{"compound": "pristine (100) surface of TiN", "system": "reaction C2H5S* → C2H5* + S* at a full inhibitor layer of diethyl sulfide (bound by Et2S → C2H5S* + C2H5*; 2.2 per nm²), cell footprint 1.78 nm²", "method": "transition-state theory on r2SCAN+rVV10", "remark": "this method missed its lab check on layers' densities and losses; the products may lie far above their lowest places; the reference surface relaxed to a lower form; with estimated vibrations", "log10(k_rev/s⁻¹) at 250 °C": 3.1}